First-principles data

## a-HfO$_2$ with a surface OH coverage of 6.7 per nm², reaction O-H* + HfCpCl3 → O-Hf(C5H5)Cl2* + HCl (HfCpCl3 = trichloro(cyclopentadienyl)hafnium) at a full inhibitor layer of acetylacetone (enol) (bound by Hacac + OH* → C5H7O2* + H2O; 3.3 per nm²), 1.19 nm² supercell, gas pressure 10 Pa
transition-state theory on HSE06-D3(BJ)//r2SCAN+rVV10 results
remark: not checked against measurements; a surface atom is drawn up, over an unknown barrier; an unconfirmed saddle; one patch of a glass that a learned potential made; with estimated vibrations
log10 of the rate constant of the reaction from the adsorbed state in s⁻¹ (250 °C): -10.0